{"compound": "cathodic half-reaction converting [CoCl₂(H₂O)₄]⁺ to neutral [CoCl₂(H₂O)₄] in aqueous media", "method": "ωB97M-V/SMD//B3LYP-D4 with no outer waters and a literature proton hydration energy", "remark": "this method missed its lab check; the method's mean absolute error on like measurements is 0.49 V; a closed shell was kept, though an open one is lower", "E⁰ vs. standard hydrogen electrode [V]": 2.28}
{"compound": "reactant complex of the gas-phase reaction Al(CH3CH(CH3)O)(CH3)2 + Si(O)(OSiH3)2 → Al(OSi(OSiH3)2(OCH(CH3)2))(CH3)2", "system": "singlet; second reactant: a molecular model of a silanone, which is an Si=O; surface modeled: silica", "method": "PW6B95-D3(BJ)//ωB97X-D3(BJ)", "remark": "not checked against measurements", "enthalpy at 298 K with respect to the infinitely separated reactants [kJ mol⁻¹]": -237.2}
{"compound": "silicon", "system": "substitutional Ir atom, charge-neutral, 1 unpaired spin", "method": "r²SCAN + T-matrix", "remark": "not checked against measurements; leaves out scattering by the defect's spin or reorientation; rough, as its electronic state depends on the k-points", "resonant frequency of phonon–defect scattering [THz]": 1.9}
{"compound": "gas-phase ion-pair formation e⁻ + GaPhCl2 → GaCl2⁻ + Ph⁺ + e⁻", "method": "PBE0-D3(BJ)//ωB97X-D3(BJ)", "remark": "not checked against measurements", "thermochemical reaction threshold ΔE(0 K) [eV]": 8.82}
{"compound": "O_i in a-InGaZnO₄ (quench rate 270 K/ps)", "system": "at a site where it rests at charge 0 as a peroxide ion, with O bonded to Ga at 1.95 Å, Zn at 2.02 Å, and O bonded to Zn at 1.95 Å, In at 2.15 Å, Fermi level at the conduction band minimum, against ½O2", "method": "DD-PBE0", "remark": "a learned potential made the glass; not checked against measurements, and a related check on crystals missed; one site in one model", "formation energy in charge state 0 [eV]": 0.63, "formation energy in charge state -2 [eV]": -2.17}
{"compound": "monoclinic HfO2", "space_group": "P21/c", "system": "interstitial C, charge +1, C1 symmetry, local vibrational mode: the highest of 2", "method": "RPBE at r²SCAN's lattice", "remark": "its lab check passed, but had no case like this", "ω_harm [1/cm]": 995}
{"compound": "(001)-oriented polar orthorhombic Hf₀.₅Zr₀.₅O₂ (space group Pca2_1) between short-circuited (110)-oriented tungsten electrodes", "system": "8 cation planes thick, ordered alloy, bcc W strained to fit the film, abrupt single-domain model, polarization counted from cubic fluorite, with Ta in place of all the outermost cations and 1/2 O added for each outermost cation at its top interface, polarized toward the top interface, planes counted from the interface that the polarization points away from", "method": "r²SCAN+rVV10", "remark": "not checked against measurements", "out-of-plane component of the cation–anion relative polar displacement for cation layer 8 [angstrom]": 0.42}
{"compound": "gas-phase reaction Rh(EtCp)(chd) → Rh(cyclo[CH2CHCHCHCHCH]) + cyclo[C(CH2CH3)CHCH2CHCH]", "system": "chd: 1,3-cyclohexadiene", "method": "ωB97M(2)//PBE0-D3(BJ)", "remark": "not checked against measurements; a ground state's spin is unsure", "ΔH_rxn at 298 K [kJ mol⁻¹]": 388.7}
{"compound": "gaseous BiMe2(SH)", "method": "PBE0-D3(BJ)", "interatomic distance between the central bismuth atom and the carbon atom of the ligand [angstrom]": 2.245, "interatomic distance between the central bismuth atom and the sulfur atom of the ligand [angstrom]": 2.528, "intrinsic atomic orbital partial charge on the central bismuth [e]": 0.75, "net Bader charge on the Bi center [e]": 1.02}
{"compound": "amorphous Si3N4 with 4.3 F and 4.3 NH per nm²", "system": "reaction F* + Hf(NMe2)4 → NMe2* + HfF(NMe2)3 (Hf(NMe2)4 = tetrakis(dimethylamido)hafnium), 1.16 nm² cell", "method": "rev-vdW-DF2//r²SCAN+rVV10", "remark": "r2SCAN+rVV10 missed its lab check on barriers; its edge-sharing tetrahedra may be unusually reactive; one patch of a glass that a learned potential made; the slab has a lower form", "activation barrier relative to the adsorbed state [eV]": 1.02, "transition-state energy referenced to the reactants at infinite separation [eV]": -0.16}
{"compound": "the aqueous conversion of [In(H3SiO4)2(H2O)4]⁺ (octahedral, singlet, ligand bound by 2 O, protonated at O ×6) to [In(H3SiO4)2(H2O)5]⁺ (pentagonal bipyramidal, singlet, ligand bound by 2 O, protonated at O ×6)", "system": "balanced by liquid water; ligand, in any protonation state: silicate", "method": "ωB97M-V/SMD//B3LYP-D4 with no outer waters", "remark": "not checked against measurements", "standard free energy change ΔG° at 25 °C [kJ mol⁻¹]": 21.1}
{"compound": "a Ge dangling bond (backed by two Si and one Ge) near the interface of SiO2 on relaxed Si0.25Ge0.75(001)", "system": "0.9 Å into the Si0.25Ge0.75 from interface 1, total charge 0, reaction: Ge-H → bare Ge + H in a nearby bond", "method": "r²SCAN + transition-state theory with a kT/h prefactor", "remark": "one path at one site in one model; the products have a lower arrangement; the same calculation in HSE06 missed its lab check", "log10 of the ZPE-corrected reverse rate constant in s⁻¹ at 125 °C": 9.1, "log10 of the ZPE-corrected reverse rate constant in s⁻¹ at 400 °C": 10.9}
{"compound": "Al atom dissolved interstitially in amorphous LaAlO₃", "system": "charge state q = +1, arithmetic mean over cells", "method": "HSE06 on r²SCAN geometries", "remark": "not checked against measurements; a learned potential made the glass; a saddle is unconfirmed", "migration barrier over 10 Å from the lowest-energy site [eV]": 3.30}
{"compound": "gaseous tBu", "system": "name: tert-butyl radical", "method": "ωB97M-V//ωB97X-D3(BJ)", "change in cation energy upon geometry optimization from the neutral structure [eV]": -0.40}
{"compound": "wurtzite AlN co-doped with Zn (12.5% of cation sites) and Si (12.5% of cation sites)", "system": "stress-free, Al₃₆Zn₆Si₆N₄₈ SQS supercell, one configuration", "method": "r²SCAN+rVV10", "remark": "this method missed its lab check", "high-frequency dielectric constant perpendicular to the c axis": 4.41, "high-frequency dielectric constant parallel to the c axis": 4.61}
{"compound": "cubic yttrium oxide", "space_group": "Ia3̄, No. 206", "system": "Cu substituting for Y, lowest formation energy configuration for each q", "method": "DD-r²SCAN", "remark": "not checked against measurements", "(-1/-2) defect level above the top of the valence band [eV]": 4.57, "pressure derivative of the (-1/-2) level position above the valence-band maximum [meV/GPa]": 52, "rate of change with pressure of EC − ET for the (-1/-2) level [meV/GPa]": -23}
{"compound": "Rh(cyclo[CCHCHCHCH]) adsorbed on Al/Rh-terminated RhAl(110)", "method": "RPBE//rev-vdW-DF2", "remark": "the same calculation in rev-vdW-DF2 missed its lab check", "formation energy referenced to solid Rh and gas-phase CH₄ and H₂ [eV]": 7.50}
{"compound": "the aqueous reaction HCl + SiH(SiH3)3 → H2 + SiCl(SiH3)3", "system": "undissociated molecules at 1 mol/L in pure water, no explicit solvent", "method": "DLPNO-CCSD(T)/CBS//B3LYP-D4 plus ωB97M-V/SMD solvation", "remark": "checked against only a few measurements", "reaction free energy at 25 °C [kJ mol⁻¹]": -55.5}
{"compound": "the reaction BHCl* → BH* + Cl* on Mo(110)", "method": "harmonic transition-state theory on rev-vdW-DF2", "remark": "this method missed its lab check on barriers", "log10(k1/s⁻¹), forward step, T = 200 °C": 9.5, "log10(k1/s⁻¹), forward step, T = 300 °C": 10.0, "log10(k1/s⁻¹), forward step, T = 400 °C": 10.4, "log10 kb (s⁻¹ per site, unit coverages) at 300 °C": 3.4}
{"compound": "reaction 2 Ni(dmap)2(g) + SiH3N(CH3)2(g) → Ni2Si(s) + 4 CH3N(CH3)CH2C(CH3)O(g) + CH3NCH2(g) + 4 H2(g)", "system": "dmap: 1-dimethylamino-2-propoxide", "method": "rev-vdW-DF2", "remark": "this method missed its lab check, putting depositions too far uphill", "ZPE-uncorrected reaction energy (electronic energies only) [eV]": 1.71, "free energy of reaction, ΔGr, at 200 °C and a partial pressure of 1 bar for each gas [eV]": -4.15, "free energy of reaction, ΔGr, at 300 °C and a partial pressure of 1 bar for each gas [eV]": -5.18, "free energy of reaction, ΔGr, at 400 °C and a partial pressure of 1 bar for each gas [eV]": -6.22}
{"compound": "initially bare, fully dehydroxylated (siloxane-bridged) α-quartz SiO₂(0001) after loss of 3.5 O/nm² and uptake of 2 F per O lost", "system": "reaction O(surface) + 2 HF(g) → 2 F(surface) + H2O(g), 1.44 nm² slab cell", "method": "HSE06//r²SCAN+rVV10", "remark": "not checked against measurements; a rebuilt layer, which a real surface needn't reach", "coverage-averaged reaction energy, 0 → this coverage [eV]": -1.46, "interval-averaged reaction energy (coverage from 2.8/nm² to the current coverage) [eV]": -2.34}
{"compound": "reaction in which H₂O₂ oxidizes the Si-Si bond of the silicon model cluster Si(SiH₃)₂(OH)-SiH₃ in water", "system": "no further explicit waters, etchant at 1 mol/L, one-step oxidation", "method": "r²SCAN-D4/SMD//B3LYP-D4", "remark": "this method missed its lab check; the change with temperature is unreliable; a closed shell was kept, though an open one is lower", "base-10 logarithm of the per-bond Eyring rate in s⁻¹ at 80 °C and an etchant concentration of 1 mol L⁻¹": -0.5}
{"compound": "single layer of MoS₂", "system": "one impact of a neutral 15 eV Ar atom, incident along the normal, aimed at a point 0.1 Å from the highest Mo atom, on a line that passes 1.77 Å from S at the top and 1.80 Å from S at the top, slab at 0 K, depths below the host's highest atom, negative above it", "method": "r²SCAN molecular dynamics", "remark": "one trajectory, not a mean", "instantaneous penetration depth of the projectile at 1.3 fs [angstrom]": -3.29, "instantaneous penetration depth of the projectile at 8.9 fs [angstrom]": -2.64, "instantaneous penetration depth of the projectile at 16.7 fs [angstrom]": -1.99, "instantaneous penetration depth of the projectile at 25.1 fs [angstrom]": -1.35, "instantaneous penetration depth of the projectile at 31.5 fs [angstrom]": -0.98, "instantaneous penetration depth of the projectile at 43.4 fs [angstrom]": -0.66}
{"compound": "Y-doped wurtzite Al₀.₇₅Sc₀.₂₅N with Y on 4.17% of cation sites", "system": "stress-free, Al₃₄Sc₁₂Y₂N₄₈ SQS supercell, one configuration", "method": "r²SCAN", "remark": "the same calculation in r2SCAN+rVV10 missed its lab check", "high-frequency dielectric constant perpendicular to the c axis": 4.90, "high-frequency dielectric constant parallel to the c axis": 5.08}